Simulation summary

Crystal	Theory	Remark	Zero-frequency dielectric constant
amorphous SiC<sub>0.724</sub> (mass density 2.658 g cm⁻³)	r²SCAN	a learned potential made the glass	13.4
amorphous In–Hf–O (26.8 at.% In, 11 at.% Hf and 62.2 at.% O)	r²SCAN	a learned potential made the glass	17.8
amorphous Sc–Hf–La–O (18.3 at.% Sc, 13.4 at.% Hf, 5.6 at.% La and 62.7 at.% O)	r²SCAN	a learned potential made the glass	20.8
amorphous In52Si26Sn12Zn10 oxide	r²SCAN	a learned potential made the glass	11.8
amorphous In–Zn–Sn–O (25.5 at.% In, 8.5 at.% Zn, 6.5 at.% Sn and 59.6 at.% O)	r²SCAN	a learned potential made the glass	16.8
amorphous GeAsS (atomic ratio Ge:As:S = 31:37:32)	r²SCAN	a learned potential made the glass	14.8
amorphous Hf–Ti–O (19.7 at.% Hf, 13.7 at.% Ti and 66.7 at.% O)	r²SCAN	a learned potential made the glass	21.5
amorphous Sn–Zn–Hf–Ga–O (21.1 at.% Sn, 8 at.% Zn, 5.1 at.% Hf, 2.2 at.% Ga and 63.6 at.% O)	r²SCAN	a learned potential made the glass	14.9